DFT results

Compound  System  Theory  Remark  Result
InGaZnO4 in a low-density amorphous state at 4.75 g/cm³  O atom (neighbours Ga at 1.85 Å (which has 4 O), In at 2.13 Å (6 O), In at 2.21 Å (4 O); 4.09 Å from the defect) at interstitial H (charge 0; as a hydroxyl; nearest metals Ga at 2.4 Å, Zn at 2.6 Å, In at 2.7 Å, Ga at 3.2 Å and Zn at 3.2 Å)  HSE06 on r2SCAN geometries  a learned potential made the glass; it may ionize in a larger cell  s-orbital spin population in the atom's PAW sphere 0.007 electrons; n_p↑ − n_p↓ within the atomic PAW sphere 0.034 electrons
amorphous Ga-Zn mixed oxide with a molar Ga-to-Zn ratio of 5:1  O atom (neighbours Ga at 1.81 Å (which has 3 O), Ga at 1.96 Å (4 O), Zn at 2.11 Å (6 O); 2.78 Å from the defect) at an O vacancy (charge +1; the missing O was bonded to 3 Ga; nearest metals Ga at 1.5 Å, Ga at 1.7 Å, Ga at 3.0 Å, Ga at 3.2 Å and Ga at 3.6 Å)  LAK on r2SCAN geometries  a learned potential made the glass; this form is never the stable one in HSE06  s-orbital spin population in the atom's PAW sphere 0.005 electrons; n_p↑ − n_p↓ within the atomic PAW sphere 0.063 electrons
amorphous In-Zn mixed oxide with a molar In-to-Zn ratio of 1:5  H atom (neighbours In at 1.81 Å (which has 4 O), In at 1.92 Å (5 O); nearest O at 2.75 and 2.85 Å) at an O vacancy holding one H (charge 0; as H on metal; the missing O was bonded to 3 In; nearest metals In at 2.1 Å, In at 2.2 Å, In at 2.8 Å, In at 3.5 Å and Zn at 3.6 Å)  LAK on r2SCAN geometries  a learned potential made the glass; it may ionize in a larger cell; this form is never the stable one in HSE06  s-orbital spin population in the atom's PAW sphere 0.012 electrons
amorphous In-Ga mixed oxide with a molar In-to-Ga ratio of 1:5  Ga atom (neighbours O at 1.86, 1.90, 1.91 and 1.97 Å; nearest metal Ga at 2.79 Å; 1.82 Å from the defect) at an O vacancy with one H 3.0 Å away (charge 0; as H on metal; the missing O was bonded to 3 Ga; the metals nearest to the vacant site are Ga at 1.6 Å, Ga at 1.8 Å, Ga at 2.2 Å, Ga at 3.5 Å and Ga at 3.5 Å)  HSE06 on r2SCAN geometries  a learned potential made the glass; this form is never the stable one in HSE06  s-orbital spin population in the atom's PAW sphere 0.021 electrons; n_p↑ − n_p↓ within the atomic PAW sphere 0.029 electrons; d-projected spin population within the atomic PAW sphere 0.016 electrons
amorphous Ga-Zn mixed oxide with a molar Ga-to-Zn ratio of 1:2  Zn atom (neighbours O at 2.00, 2.13 and 2.14 Å; H at 1.65 Å; nearest metal Zn at 2.81 Å; 1.65 Å from the defect) at an O vacancy holding one H (charge 0; as H on metal; the missing O was bonded to 1 Ga and 2 Zn; nearest metals Zn at 1.7 Å, Ga at 1.9 Å, Zn at 2.3 Å, Zn at 3.2 Å and Zn at 3.4 Å)  DFT (r2SCAN)  a learned potential made the glass; it may ionize in a larger cell; this form is never the stable one in HSE06  s-orbital spin population in the atom's PAW sphere 0.000 electrons; n_p↑ − n_p↓ within the atomic PAW sphere 0.015 electrons; d-projected spin population within the atomic PAW sphere 0.022 electrons
amorphous Ga-Zn mixed oxide with a molar Ga-to-Zn ratio of 2:1  Zn atom (neighbours O at 1.96, 1.99 and 2.36 Å; nearest metal Zn at 2.86 Å; 1.81 Å from the defect) with the most spin in its sphere at an O vacancy (charge +1; the missing O was bonded to 2 Ga and 2 Zn; nearest metals Zn at 1.8 Å, Zn at 1.8 Å, Ga at 2.1 Å, Ga at 2.4 Å and Ga at 3.5 Å)  LAK on r2SCAN geometries  a learned potential made the glass; this form is never the stable one in HSE06  s-orbital spin population in the atom's PAW sphere 0.105 electrons; n_p↑ − n_p↓ within the atomic PAW sphere 0.057 electrons; d-projected spin population within the atomic PAW sphere 0.004 electrons
amorphous Ga-Zn mixed oxide with a molar Ga-to-Zn ratio of 1:5  O atom (neighbours Ga at 1.86 Å (which has 3 O), Ga at 1.90 Å (4 O), Zn at 2.07 Å (5 O), Zn at 2.46 Å (5 O); 2.83 Å from the defect) at an O vacancy holding one H (charge 0; as H on metal; the missing O was bonded to 1 Ga and 2 Zn; nearest metals Zn at 1.6 Å, Ga at 1.9 Å, Zn at 1.9 Å, Zn at 3.1 Å and Zn at 3.5 Å)  LAK on r2SCAN geometries  a learned potential made the glass; it may ionize in a larger cell; this form is never the stable one in HSE06  s-orbital spin population in the atom's PAW sphere 0.007 electrons; n_p↑ − n_p↓ within the atomic PAW sphere 0.067 electrons
amorphous 1:3:6 indium-gallium-zinc oxide  Zn atom (neighbours O at 1.94, 1.96, 2.03 and 2.08 Å; nearest metal Zn at 2.90 Å; 4.67 Å from the defect) at an O vacancy holding one H (charge 0; as H on metal; the missing O was bonded to 3 In and 1 Zn; nearest metals Zn at 2.3 Å, In at 2.3 Å, In at 2.3 Å, In at 2.6 Å and In at 3.0 Å)  HSE06 on r2SCAN geometries  a learned potential made the glass; it may ionize in a larger cell; this form is never the stable one in HSE06  s-orbital spin population in the atom's PAW sphere 0.010 electrons; n_p↑ − n_p↓ within the atomic PAW sphere 0.005 electrons; d-projected spin population within the atomic PAW sphere 0.001 electrons